Calculated properties

Crystal; Symmetry; Method; K_0 [GPa]
Ag2HgGeSe4; I-42m, #121; PET-OMAD-S (machine-learned potential); 53
Mg4S2SeTe; R3m; GGA-PBEsol; 48
YLaIrZn; F-43m, #216; MACE-MPA-0 (machine-learned potential); 84
Ta3Ir; Pm-3n, #223; GGA-PBEsol; 264
LiCuAl2Se4; I-4, #82; PET-MAD-S 1.6 (machine-learned potential); 51
Ta4NbMo; Amm2, #38; GGA-PBEsol; 214
Sr3Hg2Mg2P4; P-3m1, #164; HSE; 52
LaY2In3; P4/mmm, #123; PET-OMat-S (machine-learned potential); 54
MgRuGa; I4mm, #107; HISS; 90
ScIrRhGa; F-43m, #216; BEEF-vdW; 171
Hf2ScMn3Ge3; Amm2, #38; PET-OMat-S (machine-learned potential); 118
CsZnSbBr6; P312; PET-OMat-S (machine-learned potential); 12